Computed values

Calculations on Cs2SrCu2Cl6 (space group C2/m) with HSE06 hybrid DFT yield a computed Eg^dir of 4.30 eV and a computed band-gap energy (incl. SOC) of 4.19 eV. Calculations on PbFeBrCl4 (space group P-1, #2) with HSE06 hybrid DFT yield a computed Eg^dir of 2.69 eV and a computed band-gap energy (incl. SOC) of 2.66 eV. Calculations on HfIrZnAl (space group F-43m, #216) with HSE06 hybrid DFT yield a computed Eg^dir of 1.20 eV, a computed band-gap energy (incl. SOC) of 0.43 eV and a computed SOC-corrected minimum direct gap of 1.17 eV. Calculations on GdInTeO6 (space group P312, #149) with HSE06 hybrid DFT yield a computed Eg^dir of 4.73 eV and a computed band-gap energy (incl. SOC) of 4.55 eV. Calculations on ordered Mg0.5Zn0.5S (space group R3m, #160) with HSE06 hybrid DFT yield a computed Eg^dir of 3.64 eV and a computed band-gap energy (incl. SOC) of 3.62 eV. Calculations on CuFeP2O7 (space group P1, #1) with HSE06 hybrid DFT yield a computed Eg^dir of 0.72 eV. With HSE06 hybrid DFT, we obtain for Tl2Cu2USe4 (space group C2/m) a computed Eg^dir of 1.76 eV. Calculations on SrMnGe (space group P4/nmm, #129) with r2SCAN meta-GGA yield a computed Eg^dir of 0.14 eV.